DFT results

chalcopyrite CuBSe$_2$ (I-42d), +3% uniaxial strain along [110] / DFT-r2SCAN / low-frequency dielectric constant: 10.0
HfZrV2Si2 (I4mm) / PBEsol+DMFT / largest long-lived d-shell local moment in the paramagnetic state: 0.189 μ_B / largest instantaneous d-electron local moment: 1.853 μ_B / QP mass enhancement: 1.193
LaY2NO2 (P-3m1) / DFT-PBEsol / Voigt–Reuss–Hill shear modulus: 102.2 GPa / Young's modulus E in the Hill approximation: 251.6 GPa / C$_{11}$: 295.5 GPa / C$_{12}$: 75.08 GPa / C$_{13}$: 105.4 GPa / C$_{33}$: 241.2 GPa
CdO₂Sr (P3₁21), with the lattice vectors of SrZnO₂ / DFT-r2SCAN (remark: without LO-TO splitting) / top zone-centre optical mode: 679 cm⁻¹
hexagonal ScIrGa (P-6m2) / DFT-PBEsol / calculated band gap: 0.00 eV
tetragonal Ba$_4$BiTe$_2$Br (I4/mmm) / DFT-PBEsol / V/N: 41.5 Å³/atom
trigonal TlGeGaF$_6$ (P3) / TASK / CBM effective mass: 1.11 m_0
Ti4C2GeCd (P-6m2) / DFT-r2SCAN / V/N: 14.1 Å³/atom
Hg2Pb2Te3Se (Fmm2) / HISS+SOC / calculated band gap: 0.39 eV
trigonal Li$_3$YAs$_2$ (P-3m1) / PET-MAD-S 1.6 (machine-learned potential) / C$_{44}$: 45.27 GPa / Poisson's ratio (Hill): 0.189 / v$_L$ (polycrystal): 5.271 km/s / shear sound speed (polycrystalline): 3.264 km/s / Debye temperature from elastic wave velocities: 412.9 K
rhombohedral ordered Ge$_{0.3}$Si$_{0.7}$ (R3m) / rSCAN / calculated band gap: 0.68 eV; vs lab value: Ge0.3Si0.7 (alloy, amorphous): optical gap = 1.5 eV (film, hydrogenated (a-Si1-xGex:H))
In3Al4P3As4 (R3m) / DFT-r2SCAN (remark: doubtful) / CBM effective mass: 0.36 m_0
MgHg3ZnTe5 (R3m), +1.2% uniaxial strain along [11-20] / MACE-MPA-0 (machine-learned potential) / V/N: 35.3 Å³/atom
rhombohedral NiVF$_6$ (R-3) / rVV10 (remark: not the ground state; doubtful: it includes the strain energy of another functional's geometry) / formation enthalpy: -2.55 eV atom⁻¹
orthorhombic Al$_4$GeSiO$_{10}$ (Amm2) / SevenNet-0+D3(BJ) (machine-learned potential) / bulk modulus B: 209 GPa
trigonal In$_6$NP$_2$As$_3$ (P3m1) / DFT-r2SCAN / V/N: 25.3 Å³/atom